Calculated properties

Calculations on VCr2Mn(110) surface (space group F-43m) (thickness t = 4.0 Å) with rMS-RPBEl (remark: doubtful) yield a density of states N(E) averaged over approximately E_F ± 0.2 eV of 0.805 states/eV per atom, a spin polarization around the Fermi energy of -54.90 % and a largest local magnetic moment (spin contribution) of 3.346 μB. Calculations on Pt4Ag(110) surface (space group I4/m) (thickness t = 13.3 Å) with vdW-DF3-opt2 yield a density of states N(E) averaged over approximately E_F ± 0.2 eV of 1.481 states/eV per atom. With MS-PBEl, we obtain for La5Ir2Zn5(100) surface (space group C2/m) (thickness t = 11.5 Å) a density of states N(E) averaged over approximately E_F ± 0.2 eV of 0.851 states/eV per atom. Calculations on the (11-20) surface of CrB2 (space group R-3m) (5.8 Å film) with r2SCAN meta-GGA yield a density of states N(E) averaged over approximately E_F ± 0.2 eV of 0.379 states/eV per atom, a spin polarization around the Fermi energy of 18.58 % and a largest local magnetic moment (spin contribution) of 1.649 μB. Calculations on the (010) surface of NiCu2Sn4 (space group C2/m) (6.2 Å film) with HSE06 hybrid DFT yield a density of states N(E) averaged over approximately E_F ± 0.2 eV of 0.402 states/eV per atom. Calculations on the (001) surface of TaRh2 (space group I41/amd) (6.0 Å film) with DFT-LDA yield a density of states N(E) averaged over approximately E_F ± 0.2 eV of 0.632 states/eV per atom. Calculations on NbRuNiAl(100) surface (space group I-4m2) (thickness t = 4.0 Å) with GGA-PBEsol yield a density of states N(E) averaged over approximately E_F ± 0.2 eV of 0.766 states/eV per atom. Calculations on the (11-20) surface of Ta10Ge7 (space group P-31m) (7.7 Å film) with r2SCAN meta-GGA yield a density of states N(E) averaged over approximately E_F ± 0.2 eV of 0.482 states/eV per atom. Calculations on RhCoP(100) surface (space group P4/nmm) (thickness t = 8.8 Å) with r2SCAN meta-GGA yield a density of states N(E) averaged over approximately E_F ± 0.2 eV of 0.930 states/eV per atom. Calculations on Cu2Al (space group Cmcm) with mBEEF yield a density of states N(E) averaged over approximately E_F ± 0.2 eV of 0.263 states/eV per atom. Calculations on LaPdGa(10-10) surface (space group P-62m) (thickness t = 18.6 Å) with MS-B86bl yield a density of states N(E) averaged over approximately E_F ± 0.2 eV of 0.682 states/eV per atom. With PBEsol+D3(BJ), we obtain for Mg5Zn4Al4(101) surface (space group I4/m) (thickness t = 3.8 Å) (remark: doubtful) a density of states N(E) averaged over approximately E_F ± 0.2 eV of 0.536 states/eV per atom.